Computed values

GaInSSe (Cm, No. 8) / PBE+D3(BJ) / directional harmonic mean hole mass ⟨1/m_h*⟩⁻¹: 0.240 m_0
lithium molybdenum aluminum oxide Li3Mo2AlO6 (C2/m, No. 12), (100) facet, slab thickness = 9.0 Å / DFT-LDA / γ_surf: 2.64 J m⁻²
wurtzite ZnSe (P63mc, No. 186), (11-20) facet, slab thickness = 6.1 Å / r2SCAN+D4 / CBM depth below vacuum: 3.37 eV [experiment: ZnSe (F-43m): electron affinity 4.09 eV (approximate value)]
IrSbTe (Pca21, No. 29) / GGA-PBEsol / V/N: 22.0 Å3/atom
PtAl, (001) film, about 7 Å thick / DFT-LDA / mean density of states in a window of roughly ±0.2 eV centred on E_F: 0.324 states/eV per atom
GaInPAs (R3m, No. 160), (11-20) facet, slab thickness = 10.4 Å / GGA-PBE / nearest-neighbor distance averaged over all atoms: 2.443 Å / film thickness (nucleus to nucleus): 8.825 Å / minimum atomic pair distance r_min: 2.341 Å
Al2Cu intermetallic, thin film exposing the (001) face, approx. thickness: 13 Å, orientation: {111} (parent cubic basis), substitution: Ni for outermost Cu / r2SCAN meta-GGA / theoretical energy band gap: 0.00 eV
tin platinum selenide SnPtSe4 (C2/c, No. 15) / PBE+D3(BJ) (remark: doubtful) / mean density of states in a window of roughly ±0.4 eV centred on E_F: 0.123 states/eV per atom
manganese sulfide MnS2 (P-1, No. 2), 2D sheet, layer number N = 1 / PET-OMat-S+D3(BJ) (machine-learned potential) / cleavage energy: 0.47 J m⁻²
GeSb2SeTe3, Sn substituting for Sb (next to 6 Te) in a sheet, 25% Sn / GGA-PBE (remark: doubtful) / work function φ: 4.33 eV
ordered Sc0.8Al0.2N (C2/m, No. 12), neutral vacancy on the scandium sublattice (V_Sc) (site 1 of 2), 30 atoms per supercell / GGA-PBE (remark: doubtful: the moment doesn't fit the electron count, so bands are partly filled on this k-mesh) / total spin moment per cell: 0.691 μB / maximum local spin moment: 0.153 μB
RuAl intermetallic (P4/mmm, No. 123), substitutional indium impurity at the aluminum site (In_Al), -2.4% biaxial strain in the (001) plane, 1/16 doping / PET-MAD-S 1.6 (machine-learned potential) / substitution energy: 2.28 eV
cadmium telluride CdTe, (110) facet, slab thickness = 11.7 Å / GGA-PBE / IP: 5.27 eV [experiment: ionisation energy 5.78 eV ((110) face, photothreshold)]
TiAgAl2 intermetallic (P4/mmm, No. 123), (110) facet, slab thickness = 4.1 Å / r2SCAN+D3(BJ)-ATM / work function φ: 4.09 eV
PbBi intermetallic, thin film exposing the (001) face, approximately 13 Å thick / GGA-PBE / mean density of states in a window of roughly ±0.2 eV centred on E_F: 0.571 states/eV per atom
Ca3Ga8 (Immm), Zn substituting for Ga (site 2 of 4), 12.5% Zn / r2SCAN meta-GGA / lattice parameter a: 4.337 Å / lattice parameter b: 4.098 Å / lattice constant c: 25.91 Å / mean distance between the dopant and its 3 nearest neighbours: 2.473 Å / change in average atomic volume: -1.422 %
lead phosphide PbP6 (P-1, No. 2) / GGA-PBEsol (remark: doubtful) / V/N: 19.2 Å3/atom
Ga3As2Sb (P3m1, No. 156), (11-20) facet, slab thickness = 6.2 Å / RPBE / CBM depth below vacuum: 4.21 eV
ScSbSe2Te (R3m, No. 160), 2D sheet, N = 2 layers / r2SCAN meta-GGA (remark: doubtful) / CBM depth below vacuum: 5.86 eV
rhombohedral Ni3C, substitutional manganese impurity at the nickel site (Mn_Ni), 1 of 24 replaced / GGA-PBEsol / substitution energy: 0.07 eV
AuInSeTe (R3m), (11-20) surface, 4.5 Å film / GGA-PBE / CBM depth below vacuum: 3.75 eV
ordered W0.75Mo0.25O3 (P4, No. 75), neutral vacancy on the oxygen sublattice (V_O) (site 5 of 6), 32 atoms per supercell / GGA-PBE / total spin moment per cell: 0.000 μB / maximum local spin moment: 0.000 μB
MoWSe2Te2 (P3m1, No. 156) / HSEsol / theoretical largest energy gap near the Fermi level: 0.951 eV / theoretical occupied-unoccupied gap: 0.951 eV
beta-SiC, (110) facet, 12.4-Å-thick slab passivated with hydrogen / PET-OMat-S+D3(BJ) (machine-learned potential) / excess energy per unit surface area vs. the bulk and free H2 molecules: 0.113 J m⁻²